Compound & Space group & Case & Theory & Remark & Equilibrium E_a for Mo-vacancy-assisted diffusion from the ground-state site, Mo-rich [eV] & Activation energy for Mo-vacancy-mediated diffusion at equilibrium under C-rich conditions, referenced to the most stable site [eV] \\
\hline
Mo2C & Pbcn & dissolved Mg, chemical-potential range limited by precipitation of the pure elements or by vacancies forming spontaneously, without other compounds as competing phases & PBEsol on r²SCAN geometries & the same calculation in r2SCAN missed its lab check & 5.68 & 5.38 \\